hexagonal Mg5Rh2 (space group P6_3/mmc, #194); DFT (PBEsol); bulk modulus 76 GPa
orthorhombic Zr3WN6 (space group Cmc2_1, #36); r2SCAN meta-GGA; calculated gap's slope with the logarithm of the volume 2.46 eV; gap's slope with pressure -13.3 meV per GPa; calculated least direct gap's slope with the logarithm of the volume 3.09 eV